Simulation summary

| formula | case | functional | remark | log10 of the forward rate constant in s⁻¹ (200 °C) | log10 of the forward rate constant in s⁻¹ (300 °C) | log10 of the forward rate constant in s⁻¹ (400 °C) | log10 of the backward rate constant in s⁻¹ (300 °C, per site at unit coverages) |
|---|---|---|---|---|---|---|---|
| elementary step CH3CH2OH* ⟶ CH2CH2OH* + H* on a Ru(0001) surface precovered with hexafluoroacetylacetonate at 1.3 nm⁻² | 1.59 nm² cell, hfac: hexafluoroacetylacetonate | harmonic transition-state theory on optB88-vdW//rev-vdW-DF2 | the same calculation in rev-vdW-DF2 missed its lab check on clean surfaces' barriers | 4.3 | 5.7 | 6.7 | 5.8 |